{"compound": "Zn₂GaPN₄", "space_group": "I-4", "method": "r²SCAN+rVV10", "formation energy [eV/atom]": -0.65}